According to DFT (r2SCAN), an O atom (bonded to 2 In, 1 Ga and 1 Zn at 1.90 to 2.32 Å) in amorphous mixed oxide of indium, gallium and zinc in the atomic proportions 4:1:1 (defect-free quenched configuration #3) (remark: such values missed their lab check; a learned potential made the glass) has an electric quadrupole coupling constant C_Q of the O-17 nucleus of -2.93 MHz and an EFG tensor asymmetry of 0.47. According to DFT (r2SCAN), an O atom (bonded to 2 In, 1 Ga and 1 Zn; to 1 In, 1 Ga and 1 Zn without the defect; 2.69 Å from the defect) at an O vacancy (charge +2; the missing O was bonded to 2 In, 1 Ga and 1 Zn; nearest metals In at 2.2 Å, Ga at 2.3 Å, In at 2.3 Å, Zn at 2.9 Å and Zn at 3.4 Å) in amorphous mixed oxide of indium, gallium and zinc in the atomic proportions 2:1:3 (remark: such values missed their lab check; a learned potential made the glass; includes a lasting rearrangement of the glass) has an electric quadrupole coupling constant C_Q of the O-17 nucleus of 1.47 MHz and an EFG tensor asymmetry of 0.66. According to DFT (r2SCAN), an O atom (bonded to 2 In and 2 Zn; 2.73 Å from the defect) at interstitial H (charge -1; as H on metal; nearest metals In at 1.9 Å, In at 1.9 Å, In at 3.1 Å, Zn at 3.1 Å and Zn at 3.2 Å) in amorphous In-Zn oxide (In:Zn = 1:2) (remark: such values missed their lab check; a learned potential made the glass; usually not the lowest form at this charge; the sign means little, as η is near 1) has an electric quadrupole coupling constant C_Q of the O-17 nucleus of -2.14 MHz and an EFG tensor asymmetry of 0.92. According to DFT (r2SCAN), an O atom (bonded to 1 In, 1 Ga and 2 Zn at 1.85 to 2.20 Å) in amorphous mixed oxide of indium, gallium and zinc in the atomic proportions 1:3:6 (defect-free quenched configuration #2) (remark: such values missed their lab check; a learned potential made the glass) has an electric quadrupole coupling constant C_Q of the O-17 nucleus of -3.14 MHz and an EFG tensor asymmetry of 0.38.